Computed values

Crystal; System; Functional; Remark; Si 2p3/2 binding energy (referenced to the vacuum level of the adsorbate-free surface, calibrated to one measured line) [eV]; Si 2p3/2 chemical shift referenced to the substrate's own Si 2p3/2 line [eV]
bare Si(100), with buckled dimers (p(2×2)); "surface Si atom (bonded to 3 Si, and to Cl of the adsorbate; 0.3 Å below the adsorbate-free surface's top heavy atom) beside reacted HCl (split into Cl (on Si) and H (on Si)), coverage 0.85 per nm²"; HSE06 ΔSCF on r2SCAN+rVV10 geometries; other products may be lower; 105.13; 0.83